Simulation summary

| Compound | Method | Remark | Adatom adsorption energy, E_ads = E(slab+atom) − E(slab) − E(atom) [eV] |
|---|---|---|---|
| tantalum adatom on rhenium (0001) | r2SCAN+rVV10 | this method missed its lab check on metal adatoms | -7.287 |
| fluorine adatom on zirconium (0001) | RPBE | not checked against measurements; the program warned about an electronic state; the slab's magnetism may be an artefact | -6.136 |
| single C adatom on clean NiAl(110) | r2SCAN+rVV10 | not checked against measurements | -6.751 |
| niobium adatom on copper (110) | RPBE | the same calculation in r2SCAN+rVV10 missed its lab check on metal adatoms; the adatom is metastable, as it's lower once it enters or rearranges the surface; functionals disagree on its spin | -3.786 |
| adsorbed B monomer on clean TaN(100) (cubic, distorted) | r2SCAN+rVV10 | not checked against measurements; the adatom is metastable, as it's lower once it enters or rearranges the surface; the slab's magnetism may be an artefact; a soft, vacancy-free slab, unlike the real crystal | -5.929 |
| a single Al adatom on Ta(110) under 1.5% of biaxial compression | RPBE | the same calculation in r2SCAN+rVV10 missed its lab check on metal adatoms | -3.333 |
| isolated Ni adatom on Ag(111) under 1.5% biaxial compressive strain | r2SCAN+rVV10 | this method missed its lab check on metal adatoms | -2.539 |
| a single N adatom on Nb(110) | r2SCAN+rVV10 | not checked against measurements | -7.718 |